When H interstitial near SiO2 on polar-face 4H-SiC (1.6 Å into the amorphous SiO2 from interface 1, the Si face, (0001), of 4H-SiC against SiO2, bonded to 1 O at charge +1, bonded to 1 Si at charge -1) is calculated with HSE (remark: one site in one model; its depth differs with its charge; this method missed its lab check; includes rebonding), the configuration coordinate displacement ΔQ for the +1/-1 transition is 6.0 amu^½ Å.
When Al/Nb co-substituted Sr3Ti2O7 (Ruddlesden-Popper phase, 1 Al and 1 Nb replacing Ti in 2 f.u.) (lowest arrangement found, stress-free, space group Amm2) is calculated with GGA-PBEsol (remark: not checked against measurements), the lowest Γ-point optical phonon frequency (24-atom cell, no LO-TO splitting) is 61 cm⁻¹ and the highest optical phonon frequency at q = 0 (24-atom cell, no non-analytical correction) is 824 cm⁻¹.
When a layer of CH adsorbed on the silicon-terminated (021) face of ZrSi2 (indexed with c < a < b) (slab cell with a surface area of 0.92 nm²) is calculated with rev-vdW-DF2, the work function for an areal density of 1.1 adsorbates per nm² is 4.65 eV, the Bader net charge per adsorbed species (mean) at 1.1/nm² is -1.77 e, the work function for an areal density of 4.4 adsorbates per nm² is 4.21 eV, the Bader net charge per adsorbed species (mean) at 4.4/nm² is -1.72 e, the work function for an areal density of 6.6 adsorbates per nm² is 4.11 eV and the Bader net charge per adsorbed species (mean) at 6.6/nm² is -1.67 e.
We ran PBE0-D3(BJ)//ωB97X-D3(BJ) on the gas-phase dissociation GaF3(NCMe) → GaF2(NCMe) + F (NCMe: acetonitrile) (remark: not checked against measurements) and found that its bond cleavage energy at 0 K is 5.46 eV.
We ran r2SCAN on r2SCAN+rVV10 geometries on an O atom (in C7H6O; bonded to C, and to Si of the surface) of reacted benzaldehyde (inserted into a surface Si-Si bond) on Si(100)-(2×1), with one Cl on each dimer atom (coverage 0.85 per nm²) (remark: other products may be lower) and found that its atoms-in-molecules (AIM) charge on O in the ground state is -1.38 e, its O Bader charge (core-hole state, incl. hole charge) is -0.82 e and its extra electrons in the adsorbate's Bader volumes with the core hole relative to the ground state (overestimate of charge transfer) is 0.29.
We ran HSE on substitutional Sc on the Si site in quartz (SiO2) (space group P3_221, No. 154) (charge 0, spin 1/2, about C1 symmetry, nucleus: O with 1 Si at 1.67 Å and 1 Sc at 2.11 Å, with the most spin) (remark: HSE06, which gave the structure, may spread the hole too far) and found that its p contribution to the site's PAW-sphere spin magnetisation is 0.652 electrons.
When a Si atom (bonded to 2 N and 2 C) of intact adsorbed SiMe2(NMe2)2 on bare monoclinic HfO2(-111) (coverage 0.76 per nm²) is calculated with r2SCAN ΔSCF on r2SCAN+rVV10 geometries (remark: its lab check passed, but had no case like this; at best metastable, as a reacted form is lower), the Si 2p3/2 core-electron binding energy (CEBE) from the adsorbate-free substrate's vacuum level on a scale anchored to one measured line is 106.77 eV.
When the Σ11 (332)[1-10] symmetric tilt grain boundary in rock-salt ZrN is calculated with r²SCAN (remark: not checked against measurements; a lower structure may exist; the cut leaves faces that lie above the crystal's plain ones), the W_sep is 3.71 J/m^2.
We ran r2SCAN+rVV10 on an F atom (bonded to Al and Ni of the surface; one of 2 alike) of reacted SF4 (split into S (on Al and Ni), 2 × F (on Al and Ni) and 2 × F (on Al)) on clean NiAl(110) (at a coverage of 1.08/nm²) (remark: other products may be lower) and found that its fluorine–aluminum bond distance to the surface is 1.73 angstrom, its fluorine–nickel bond distance to the surface is 2.16 angstrom and its vertical position with respect to the top non-H surface atom prior to adsorption is 1.4 angstrom.
We ran ωB97M-V//ωB97X-D3(BJ) on the gas-phase ion-pair formation e⁻ + AsMe2(SMe) → AsMe2⁺ + SMe⁻ + e⁻ (remark: not checked against measurements) and found that its 0 K thermochemical threshold energy is 8.55 eV.
When a shorted capacitor of tetragonal (P4mm) PbTiO3 (001) between Pt(001) electrodes (13 cation planes thick, ending in PbO, fcc Pt strained to fit the film, abrupt single-domain model) is calculated with LDA on r2SCAN+rVV10 geometries (remark: the same calculation in r2SCAN+rVV10 missed its lab check; includes any change in the interface's bonding), the change in electron Schottky barrier height on polarization reversal (P away from minus toward the electrode) is 0.34 eV.
We ran transition-state theory on optB88-vdW//r2SCAN+rVV10 on the reaction HfCl4 → HfCl3* + Cl* at a full inhibitor layer of trimethoxy(propyl)silane (bound by Si(nPr)(OMe)3 → SiC5H13O2* + CH3O*; 1.7 per nm²) on clean TiN(100) (10 Pa gas pressure, 1.78 nm² cell) (remark: not checked against measurements; from a constrained structure, not a true saddle; with estimated vibrations) and found that its decadic logarithm of the reverse reaction rate constant, k in s⁻¹, at 250 °C is 3.7 and its log10 of the reactive sticking probability at 250 °C is 0.0.
We ran LAK on r2SCAN geometries on an In atom (neighbours O at 2.10, 2.11, 2.19, 2.19 and 2.21 Å; nearest metal Ga at 2.88 Å; 2.4 Å from the defect) at an O vacancy holding one H (charge 0; as H on metal; the missing O was bonded to 3 In and 1 Ga; nearest metals Ga at 2.2 Å, In at 2.4 Å, In at 2.5 Å, In at 2.6 Å and Zn at 3.1 Å) in a-InGaZnO (In:Ga:Zn = 1:2:1) (remark: a learned potential made the glass; it may ionize in a larger cell; this form is never the stable one in HSE06) and found that its s-orbital spin population in the atom's PAW sphere is 0.007 electrons, its p spin population ρ_p inside the atom's PAW sphere is 0.000 electrons and its n_d↑ − n_d↓ in the atom's PAW sphere is 0.000 electrons.
We ran B3LYP-D4/C-PCM on germanium–chlorine bond scission in Ge(OH)3-Cl on reaction with HF2⁻ under aqueous conditions (associative attack at 1 molar etchant, with 3 more water molecules included explicitly) (remark: this method missed its lab check) and found that its Gibbs free energy rise ΔG (25 °C, between the two barrier-defining points of ωB97M-V) is 23.7 kJ mol⁻¹.
We ran ωB97M-V/SMD//B3LYP-D4 on the attack of OH⁻(aq) that breaks the Ga–O bond of Ga(OH)2(H2O)-OSi(OH)3 (a cluster representing gallium silicate) (hydrolysis reaction, 3 additional explicit waters, etchant concentration 1 mol/L) (remark: this method missed its lab check; the change with temperature is unreliable; the metal has fewer neighbors than in many solids, so may react far more easily than its film; the metal may hold too few waters; ωB97M-V's barriers on metals are below measured ones; forms with a further bridge, which can be much lower, were left out) and found that its largest free energy barrier at 80 °C measured from the reactants or any preceding minimum is 68.0 kJ mol⁻¹ and its log10(k_Eyring/s⁻¹) per bond at 80 °C with 1 mol/L etchant is 2.8.
When HfO2:Sr (3.12 cat%) in the monoclinic P21/c phase with compensating V_O on 1.56% of sites (epitaxial constraint: polar phase (111), biaxial strain +3%, orientation of lowest energy for this phase, 1 SQS, Hf31SrO63) is calculated with r2SCAN+rVV10, the mean BEC of Sr is 2.68 e, the mean BEC of Hf is 5.12 e and the mean BEC of O is -2.56 e.
When the aqueous cleavage of the Ge-N bond of Ge(OH)3-NHGeH3 (a cluster model of germanium oxynitride) by HF2⁻ (associative attack at 1 molar etchant, with 3 more water molecules included explicitly) is calculated with r2SCAN-D4/SMD//B3LYP-D4 (remark: this method missed its lab check), the ΔG(separated reactants → product complex) at 25 °C is -37.6 kJ mol⁻¹.
When Cu on Zn's site next to Si on Zn's site in wurtzite ZnO (space group P63mc) (charge +1, atom: Zn with 4 O at 1.98 to 2.00 Å and 1 Cu at 2.70 Å, 2.7 Å from the defect) is calculated with r2SCAN ΔSCF (remark: such values missed their lab check, which had only other elements), the Zn 2p core-level shift relative to the perfect crystal is 0.23 eV, the initial-state contribution to the Zn 2p core-level shift relative to the perfect crystal is 0.31 eV and the final-state relaxation contribution to the Zn 2p BE shift from the perfect-lattice value is -0.08 eV.
We ran optB88-vdW//rev-vdW-DF2 on Rh(acac) adsorbed on Rh(111) (acac: acetylacetonate) (remark: the same calculation in rev-vdW-DF2 missed its lab check) and found that its formation energy relative to Rh(s), CH4(g), H2O(g) and H2(g) is 5.25 eV.
When NiCuSb2 (space group P-3m1, No. 164) (DFT-r2SCAN optimised crystal structure) is calculated with GGA-PBEsol, the product of bulk resistivity and electron mean free path for current along a, with constant mean free path is 9.97 ×10⁻¹⁶ Ω m², the resistivity–mean free path product for transport along c, constant-λ approximation is 15.4 ×10⁻¹⁶ Ω m² and the ratio λ/⟨σ⟩ of mean free path to direction-averaged conductivity (constant λ) is 11.3 ×10⁻¹⁶ Ω m².
When an adlayer of NH on Al/Rh-terminated RhAl(110) (1.01 nm² cell) is calculated with RPBE//rev-vdW-DF2 (remark: not checked against measurements), the mean formation energy per adsorbate at 1.0 per nm², against NH3(g) and H2(g) is 0.25 eV, the mean formation energy per adsorbate at 4.0 per nm², against NH3(g) and H2(g) is 0.26 eV, the mean formation energy per adsorbate at 5.9 per nm², against NH3(g) and H2(g) is 0.31 eV and the mean formation energy per adsorbate at 7.9 per nm², against NH3(g) and H2(g) is 0.43 eV.
When substitutional Sn on the In site in ZnInGaO4 (space group R3m, No. 160) (ordered cell, q = +1, no phonon-electron scattering, n_def = 1e20 cm⁻³, isotropic average) is calculated with HSE06 (partly with r2SCAN force constants) + T-matrix and Boltzmann transport (remark: the same calculation in r2SCAN missed its lab check on dopants that give free carriers; the real, disordered material conducts heat much less well), the phonon thermal conductivity at room temperature with the defect's mass mismatch but unchanged force constants is 25.4 W m⁻¹ K⁻¹.
We ran optB88-vdW//rev-vdW-DF2 on the reaction AlBrCl2* → AlBrCl* + Cl* on Al-terminated Al3Ta(110) (remark: this method puts whole depositions too far uphill) and found that its reaction energy relative to isolated adsorbed species, without coadsorbate interactions is 0.47 eV.
When an extra Ca atom in fluorosilicate glass (SiOF) with 7% F (charge +1, mean over cells' lowest sites) is calculated with r²SCAN (remark: the glass is a bond-switching model; charge or spin leaves the guest in some cells), the electrons lost by Ca according to Bader charge analysis is 1.38 e and the total magnetic moment is 1 μB.
We ran r2SCAN on r2SCAN+rVV10 geometries on a polar o-phase (Pca21) ZrO2 (111) film with 5 layers of metal ions and vacuum on both sides (polar c direction, ε_∥ = +3% (biaxial), each 49 Å² cell carrying 1 extra OH⁻ on its positive surface and 1 extra H⁺ on its negative surface) (remark: not checked against measurements; sensitive to the arrangement of H) and found that its electron potential energy in vacuum outside the positive polar surface minus that outside the negative one is 0.80 eV.
We ran r2SCAN-D4//ωB97X-D3(BJ) on the gas-phase DI channel e⁻ + AlF2I → 2e⁻ + AlF2⁺ + I (remark: not checked against measurements) and found that its 0 K thermochemical threshold energy is 12.21 eV.
We ran r2SCAN+rVV10 on one He atom on free-standing pristine monolayer InSe and found that its change in zero-point energy on going from the free gas to the transition state for passing through is 0.075 eV.
We ran ωB97M-V/SMD//B3LYP-D4 with no outer waters on the aqueous conversion of [Ni(C4H4O6)(H2O)5] (octahedral, triplet, ligand bound by 1 carboxyl O, protonated at alcohol O ×2) to [Ni(C4H4O6)(H2O)3] (octahedral, triplet, ligand bound by 1 alcohol OH and 2 carboxyl O, protonated at alcohol O and coordinated alcohol O) (balanced by liquid water; ligand, in any protonation state: L-tartrate) (remark: not checked against measurements) and found that its ΔG°(25 °C) is -9.8 kJ mol⁻¹.
When B3-type GaN with cation-site occupancies of 8.33% Sr and 8.33% Ti (zero external stress, random alloy modelled by one Ga40Sr4Ti4N48 SQS) is calculated with r²SCAN (remark: not checked against measurements), the relative energy with respect to the wurtzite phase is 16.8 meV per formula unit.
When interstitial N in Pd2Si (space group P-62m) (most stable site, N next to 2 Si, N taken from N2 gas) is calculated with r2SCAN+rVV10 on rescaled r2SCAN geometries (remark: not checked against measurements), the dissolution energy neglecting zero-point vibrations is 1.87 eV and the energy of dissolution (r2SCAN ZPVE included) is 1.86 eV.
When the gas-phase reaction SiCl2(PH3) → SiCl2 + PH3 is calculated with a collision-limit estimate on PBE0-D3(BJ) (remark: not checked against measurements), the log10 of an upper bound on the high-pressure rate constant in s⁻¹ at 200 °C is 11.6, the log10 of an upper bound on the high-pressure rate constant in s⁻¹ at 300 °C is 12.5 and the log10 of an upper bound on the high-pressure rate constant in s⁻¹ at 400 °C is 13.1.
When an O atom (bonded to 4 In; 3.04 Å from the defect) at an O vacancy holding two H (charge +2; as one H on metal and a hydroxyl; the missing O was bonded to 3 In; nearest metals In at 2.1 Å, In at 2.1 Å, In at 2.3 Å, In at 3.4 Å and In at 3.6 Å) in amorphous In-Zn oxide (In:Zn = 5:1) is calculated with r²SCAN (remark: not checked against measurements; a learned potential made the glass; includes a lasting rearrangement of the glass; without the cell's charged background, about 0.2 eV higher per unit of positive charge; with the core hole its sign may differ), the initial-state O 1s core-level shift (CLS) from the mean O binding energy in the defect-free film is 0.67 eV and the O 1s binding energy shift in the initial-state approximation, relative to the same atom without the defect is 0.05 eV.